Simulation summary

When the reaction HfCp(OMe)3 → Hf(C5H5)(OMe)2* + OMe* (HfCp(OMe)3 = (cyclopentadienyl)trimethoxohafnium) on pristine Co(0001) (cell footprint 0.84 nm²) is calculated with r2SCAN+rVV10 (remark: this method missed its lab check on barriers; crowded by its periodic images), the energy barrier with respect to the adsorbed state is 0.29 eV and the transition-state energy referenced to the reactants at infinite separation is -1.79 eV.

When the reaction Et2S → C4H9S* + H* (by C-H scission, with the H going to the surface's N; Et2S = diethyl sulfide) on clean TiN(100) (cell footprint 1.16 nm²) is calculated with rev-vdW-DF2//r2SCAN+rVV10 (remark: r2SCAN+rVV10 missed its lab check on barriers), the energy barrier with respect to the adsorbed state is 1.24 eV and the transition-state energy referenced to the reactants at infinite separation is 0.30 eV.

We ran rev-vdW-DF2//r2SCAN+rVV10 on the reaction N2H4 → NHNH2* + H* (dissociative adsorption) on bare W(110) surface (cell cross-section 1.13 nm² parallel to the surface) (remark: r2SCAN+rVV10 missed its lab check on barriers) and found that its activation energy with respect to the adsorbed reactant is 0.61 eV, its apparent barrier referenced to separated reactants is -1.23 eV and its reverse barrier height E$_{b}$,rev is 1.91 eV.

We ran RPBE//r2SCAN+rVV10 on the reaction Cl* + H* → HCl(g) (recombinative desorption) at neighbouring atoms of two dimers in one row (Si-Cl and Si-H) on Si (001) (2x1, otherwise H-covered, dimer partner of first atom: 1 Ga) (no Ga–H bond, A = 2.36 nm²) (remark: r2SCAN+rVV10 missed its lab check on barriers; a lower path may exist) and found that its forward reaction barrier, E$_{a}$,fwd is 2.67 eV, its reverse activation energy from the adsorbed products is -0.03 eV and its overall energy barrier including desorption (largest rise from any state to a later one) is 2.71 eV.

We ran optB88-vdW//r2SCAN+rVV10 on the reaction [C4H9O3P]H* + Ru(EtCp)2 → [C4H9O3P]Ru(EtCp)* + EtCpH (Ru(EtCp)2 = bis(ethylcyclopentadienyl)ruthenium) at a full inhibitor layer of butylphosphonic acid (bound by BuPO3H2 + OH* → PC4H10O3* + H2O; 1.4 per nm²) on a-WO$_{3}$ surface (4.1 OH nm⁻²) representing the native oxide of tungsten (cell footprint 1.46 nm²) (remark: not checked against measurements; its electronic state is in doubt; may be too low, as electrons probably enter the slab's coarsely sampled conduction band; one patch of a glass that a learned potential made) and found that its energy barrier with respect to the adsorbed state is 2.32 eV.

When the reaction O-Hf(OMe)3* + H2S → O-Hf(OMe)2(SH)* + MeOH (co-reactant's ligand exchange; following O-H* + Hf(OMe)4 → O-Hf(OMe)3* + MeOH; the grafted Hf is bonded to one O and one OH of the surface) on α-cristobalite SiO2(101) with 4.9 single silanols per nm² (1.63 nm² cell) is calculated with ωB97M-V//r2SCAN+rVV10 (remark: r2SCAN+rVV10 missed its lab check on barriers), the activation energy with respect to the adsorbed reactant is 0.36 eV, the apparent barrier referenced to separated reactants is -0.09 eV, the reverse activation energy from the adsorbed products is 0.50 eV and the overall energy barrier including desorption (largest rise from any state to a later one) is 0.88 eV.

When the reaction HCOOH → O2CH* + H* (by O-H scission, opening one of the surface's Si-N bonds) on amorphous Si$_{3}$N$_{4}$ with surface densities of 4.3 NH$_{2}$ and 4.3 NH per nm² (cell footprint 1.16 nm²) is calculated with optB88-vdW//r2SCAN+rVV10 (remark: r2SCAN+rVV10 missed its lab check on barriers; its edge-sharing tetrahedra may be unusually reactive; one patch of a glass that a learned potential made; the saddle may be that of another motion; the slab has a lower form), the energy barrier with respect to the adsorbed state is 0.35 eV, the transition-state energy referenced to the reactants at infinite separation is -0.66 eV and the highest energy barrier from a minimum lying on the path itself is 0.44 eV.

We ran HSE06-D3(BJ)//r2SCAN+rVV10 with a CCSD(T) cluster correction on the etch step (*Si)GeH(OH)2 → *Si(OH) + GeH(OH)(g) (GeH(OH) leaving) on H-covered Si(111) with one adatom bound to each topmost Si (computational cell spanning 1.15 nm² in the surface plane) (remark: r2SCAN+rVV10 missed its lab check on barriers) and found that its kinetic barrier is 1.33 eV and its overall energy barrier (largest increase from any state to a subsequent one, including desorption) is 1.33 eV.

When the etch step *Hf + *OH + HF(g) + H2O(g) → *Hf-F + H2O(g) + H2O(g) (HF turning OH into H2O, with H2O as the proton's relay) on hydroxylated monoclinic HfO$_{2}$($\bar{1}$11) (2.3 terminal OH nm⁻², 2.3 bridging OH nm⁻²) (simulation cell with a 1.31 nm² cross-section parallel to the surface) is calculated with r2SCAN+rVV10 (remark: not checked against measurements; no saddle was found; the barrier from the intact adsorbed state is unknown), the E$_{TS}$ − E$_{IS}$ is 0.00 eV.

We ran RPBE//r2SCAN+rVV10 on the reaction Cl* + H* → HCl(g) (recombinative desorption) at neighbouring atoms of two dimers in one row (Ge-Cl and Ge-H) on otherwise clean Ge(001)-2×1 in which the first atom's dimer partner is one Sn atom (cell cross-section 2.56 nm² parallel to the surface) (remark: r2SCAN+rVV10 missed its lab check on barriers) and found that its forward reaction barrier, E$_{a}$,fwd is 1.21 eV, its reverse activation energy from the adsorbed products is 0.06 eV and its overall energy barrier including desorption (largest rise from any state to a later one) is 1.21 eV.

We ran PBE0-D3(BJ) on r2SCAN+rVV10 geometries on the reaction Si-N + H2O → Si-OH + H-N of one molecule with one Si-N bond in amorphous Si4O5N2 (at the bond with the lowest transition state found) (remark: barely checked against measurements; a learned potential made the glass; probably about 0.2 eV too low, to judge by coupled cluster on molecules; the attacked bond doesn't fully break) and found that its energy barrier relative to the most stable pre-reaction complex at the bond is 0.61 eV.

When the reaction Si-N + HBr → Si-Br + H-N of one molecule with one Si-N bond in hydrogenated amorphous silicon carbonitride (SiCN:H) with 39% H (modelled as Si36N22C28H54) (at one 1.77 Å bond picked as typical, with the attacked Si bonded to 1 N and 3 C, and the leaving N to 3 Si at angles of 113° and 119° to the bond) is calculated with r2SCAN on r2SCAN+rVV10 geometries (remark: barely checked against measurements; the glass is a bond-switching model; probably about 0.2 eV too low, to judge by coupled cluster on molecules; the highest of 2 saddles; the molecule is no longer intact at the start), the energy barrier relative to the most stable pre-reaction complex at the bond is 1.52 eV.

We ran rev-vdW-DF2//r2SCAN+rVV10 on the reaction CH4(g) → CH3* + H* (dissociative adsorption; CH3 goes to the Ga rest atom and H to the Ga adatom) at an adatom and the nearest rest atom (bare Ga and bare Ga) on clean GaN(0001)-2×2 with Ga adatoms (1.05 nm² cell) (remark: r2SCAN+rVV10 missed its lab check on barriers) and found that its activation energy with respect to the adsorbed reactant is 1.14 eV, its apparent barrier referenced to separated reactants is 1.02 eV, its reverse barrier height E$_{b}$,rev is 1.76 eV and its energetic span of the reaction path (largest rise from any state to a later one) is 1.14 eV.

When the etch step SF4(g) → F (on 1 Ti) + SF3 (on 1 O and 1 Ti) (SF4 breaking its S-F bond) on bare (001) face of tetragonal-phase SrTiO$_{3}$, terminated by a TiO$_{2}$ plane (simulation cell with a 1.21 nm² cross-section parallel to the surface) is calculated with r2SCAN+rVV10 (remark: not checked against measurements; no saddle was found), the E$_{TS}$ − E$_{IS}$ is 0.00 eV.

We ran r2SCAN+rVV10 on the reaction CH3* + H* → CH4(g) (recombinative desorption) at two bonded surface atoms (Ge-CH3 and Ge-H) on H/Ge(110) surface, H-covered everywhere but the reaction site (cell cross-section 1.36 nm² parallel to the surface) (remark: this method missed its lab check on barriers; a higher saddle may lie on the way; the surface rearranged as it relaxed) and found that its forward reaction barrier, E$_{a}$,fwd is 2.55 eV and its reverse activation energy from the adsorbed products is 1.73 eV.

When the reaction MoCl5 → MoCl4* + Cl* at a full inhibitor layer of butanethiol (bound by BuSH + OH* → C4H9S* + H2O; 3.1 per nm²) on a-Ta$_{2}$O$_{5}$ (4.7 OH/nm²) (cell footprint 1.27 nm²) is calculated with HSE06-D3(BJ)//r2SCAN+rVV10 (remark: not checked against measurements; an unconfirmed saddle; one patch of a glass that a learned potential made; the slab has a lower form), the energy barrier with respect to the adsorbed state is 0.54 eV.

We ran r2SCAN+rVV10 on the reaction SiH2Cl2(g) → SiH2Cl* + Cl* (dissociative adsorption) at the two atoms of one dimer (bare Ge and bare Ge) on otherwise H-covered Si(001)-2×1 (2.36 nm² cell) (remark: this method missed its lab check on barriers) and found that its activation energy with respect to the adsorbed reactant is 0.29 eV, its apparent barrier referenced to separated reactants is -0.13 eV, its reverse barrier height E$_{b}$,rev is 1.56 eV and its energetic span of the reaction path (largest rise from any state to a later one) is 0.29 eV.

We ran optB88-vdW//r2SCAN+rVV10 on the reaction Mo(NtBu)2(NMe2)2 → Mo(NtBu)2(NMe2)* + NMe2* (Mo(NtBu)2(NMe2)2 = bis(tert-butylimido)bis(dimethylamido)molybdenum) on amorphous MoO3 with 4.1 OH per nm² (a model of molybdenum's native oxide) (1.46 nm² cell) (remark: r2SCAN+rVV10 missed its lab check on barriers; an electron probably moves on adsorption; from a constrained structure, not a true saddle; its electronic state is in doubt; one patch of a glass that a learned potential made; the adsorbed molecule is an ion) and found that its energy barrier with respect to the adsorbed state is 0.74 eV.

We ran rev-vdW-DF2 on r2SCAN+rVV10 geometries on the reaction B-N + NH3 → B-NH2 + H-N of one molecule with one B-N bond in amorphous sp² network of BN (3 typical bonds, averaged) (remark: barely checked against measurements; the glass is a bond-switching model; probably about 0.2 eV too low, to judge by coupled cluster on molecules; at some sites the attacked bond doesn't fully break; at some sites it includes the molecule's move from another atom, where it may react more easily; at some sites the molecule is no longer intact at the start) and found that its energy barrier relative to the most stable pre-reaction complex at the bond is 1.92 eV.

When the etch step *AlF + *F → AlF2(g) (the Al is an adatom, and takes F from the terrace) on RuAl(110) at a terrace F density of 1.0 per nm² (simulation cell with a 1.00 nm² cross-section parallel to the surface) is calculated with r2SCAN+rVV10 (remark: not checked against measurements; r2SCAN+rVV10's magnetism here may be an artefact), the ΔE‡ is 0.09 eV and the reverse activation energy from the adsorbed products is 0.43 eV.

When the reaction C5HF6O2* + H* → Hhfac at a full inhibitor layer of hexafluoroacetylacetone (enol) (bound by Hhfac + OH* → C5HO2F6* + H2O; 2.7 per nm²) on a-Al$_{2}$O$_{3}$ (7.2 OH/nm²) (cell footprint 1.11 nm²) is calculated with r2SCAN+rVV10 (remark: this method missed its lab check on layers' densities and losses; one patch of a glass that a learned potential made; the slab has a lower form), the activation energy (E$_{act}$) is 1.18 eV, the ΔE$_{rxn}$ (adsorbed products) is 1.09 eV, the ΔE$_{rxn}$ (separated products) is 2.05 eV and the product desorption energy is 0.96 eV.

When the reaction Al-O + H2O → Al-OH + H-O of one molecule with one Al-O bond in vitreous MgAl$_{2}$O$_{4}$ (at the bond site of the lowest-energy saddle point identified) is calculated with r2SCAN on r2SCAN+rVV10 geometries (remark: barely checked against measurements; a learned potential made the glass; probably about 0.2 eV too low, to judge by coupled cluster on molecules; the search is unsure in glasses with a metal; the molecule may have easier ways to react; includes the molecule's move from another atom, where it may react more easily), the energy barrier relative to the most stable pre-reaction complex at the bond is 0.52 eV.

When the reaction In (second layer) + Ge (top layer) → In (top layer) + Ge (second layer) (direct exchange between the top two layers; the two bonded atoms swap places directly, with no adatom or vacancy to help) on clean Ge(001) 2×1 (cell cross-section 2.56 nm² parallel to the surface) is calculated with HSE06-D3(BJ)//r2SCAN+rVV10 (remark: not checked against measurements; its electronic state is in doubt), the reaction barrier starting from an intermediate, E$_{act}$ is 0.94 eV, the reverse barrier height E$_{b}$,rev is 1.42 eV and the energetic span of the reaction path (largest rise from any state to a later one) is 0.97 eV.

We ran rev-vdW-DF2//r2SCAN+rVV10 on the reaction O-H* + O-AlEt2* → (O)2AlEt* + C2H6 (later ligand exchange; following O-H* + AlEt3 → O-AlEt2* + C2H6; the grafted Al is bonded to one O and one OH of the surface) on a-InGaZnO$_{4}$ with 6.9 OH/nm² (cell cross-section 1.16 nm² parallel to the surface) (remark: r2SCAN+rVV10 missed its lab check on barriers; one patch of a glass that a learned potential made; other bonds change too; the products lie above the transition state; the saddle covers only part of the step) and found that its E$_{a}$ from the start of the path is 0.79 eV and its overall energy barrier including desorption (largest rise from any state to a later one) is 0.88 eV.